[r2SCAN+rVV10] La3InTe2 [Cmcm]: net spin moment = 0.00 μB per atom
[r²SCAN] CsTaTeO6 [Imma], (112) surface: surface energy σ = 1.20 J m⁻²
[r²SCAN] LiHf2N3 [P-3m1]: heat of formation = -1.72 eV atom⁻¹
[HSE06] BeZnGe2As4 [P-42c]: calculated minimum direct band gap = 0.79 eV, calculated SOC-corrected band gap = 0.33 eV